| compound | method | remark | result |
|---|---|---|---|
| Si0.51B0.49O1.388N0.245 glass | r²SCAN | a learned potential made the glass | static k value 4.07 |
| amorphous Si50Al34Y16 oxide | r2SCAN+rVV10 | a learned potential made the glass | dens. 2.997 g/cm^3; elastic modulus (E) 90.8 GPa; ⟨CN_cation⟩ 4.54; mean bond length 1.843 Å; formation energy relative to the pure elements -3.17 eV/atom |
| Si26Sb5Te51Se18 glass | r2SCAN with HSE06's shift | a learned potential made the glass | optical constant n at 1550 nm 2.830 |
| Fe72B20C8 glass | r²SCAN | a learned potential made the glass | dens. 7.187 g/cm^3; average number of nearest neighbors per atom 11.7; mean bond length 2.421 Å; formation energy relative to the pure elements 0.0760 eV/atom |
| amorphous As24Ge11.5Ga10Te34.9Se19.6 | r2SCAN+D3 | a learned potential made the glass | energy of formation (E_form) -0.0748 eV/atom |
| Si15Ge5Te45S35 glass | r2SCAN+rVV10 | a learned potential made the glass | dens. 3.930 g/cm^3; elastic modulus (E) 14.7 GPa; average number of nearest neighbors per atom 2.46; mean bond length 2.419 Å; formation energy relative to the pure elements -0.249 eV/atom |
| Hf0.88Al0.12O0.776N0.776 glass | r²SCAN | a learned potential made the glass | static k value 22.4 |
| 58HfO2–42SiO2 glass (mol%) | r²SCAN | a learned potential made the glass | static k value 10.9 |
| amorphous Si70Al30 oxide | r²SCAN | a learned potential made the glass | static k value 4.77 |
| 96.9SiO2–3.1Al2O3 glass (mol%) | r2SCAN+rVV10 | a learned potential made the glass | dens. 2.229 g/cm^3; elastic modulus (E) 72.4 GPa; ⟨CN_cation⟩ 4.00; mean bond length 1.627 Å; formation energy relative to the pure elements -2.96 eV/atom |
| Ge40Ga15S45 glass | a learned potential | - | dens. 3.766 g/cm^3; number density 42.05 atoms/nm³; average number of nearest neighbors per atom 3.222 |
| C64B18N18 glass (density 2.309 g/cm³) | r2SCAN+rVV10 | a learned potential made the glass | elastic modulus (E) 246 GPa; average number of nearest neighbors per atom 3.03; mean bond length 1.444 Å; formation energy relative to the pure elements 0.159 eV/atom; hydrostatic pressure P 4.6 GPa |
| 88TiO2–12SiO2 glass (mol%) | r²SCAN | a learned potential made the glass | static k value 27.0 |
| Ta50B20Si17Mo13 glass | r²SCAN | a learned potential made the glass | dens. 12.37 g/cm^3; average number of nearest neighbors per atom 11.5; mean bond length 2.754 Å; formation energy relative to the pure elements -0.226 eV/atom |
| 55ZnO–25GeO2–20WO3 glass (mol%) | r²SCAN | a learned potential made the glass | static k value 11.4 |
| amorphous Ti90W10 oxide | r2SCAN+rVV10 | a learned potential made the glass | dens. 4.302 g/cm^3; elastic modulus (E) 111 GPa; ⟨CN_cation⟩ 5.62; mean bond length 1.929 Å; formation energy relative to the pure elements -3.15 eV/atom |